With r2SCAN with HSE06 band edges, we obtain for antisite N on the Al sublattice in ordered Ga0.75Al0.25N (Pm, No. 6) (in the growth that favours it most) an E_form (E_F at midgap) of 8.93 eV.
With HSE, we obtain for Na on Cu's site next to Na on Cu's site in Cu2O (Pn-3m) an association energy (> 0 is attractive) for E_F at the VBM of 0.08 eV, an association energy (> 0 is attractive) for E_F at midgap of 0.08 eV, an association energy (> 0 is attractive) for E_F at the CBM of 0.08 eV and an association energy (> 0 is attractive) for neutral pair from neutral constituents of 0.08 eV.
With HSE, we obtain for interstitial Sc in CaO4Sc2 (Fd-3m, No. 227) a (3+/2+) defect level above the top of the valence band of 4.69 eV and a (3+/2+) defect level below the bottom of the conduction band of 0.88 eV.
With r²SCAN, we obtain for a dilute Y impurity in tetragonal perovskite O3RuSr (I4/mcm, No. 140) (remark: it replaces Ru; with a chemical potential of -1.12 eV for the replaced atom) a dissolution energy from the elemental solute of -7.41 eV.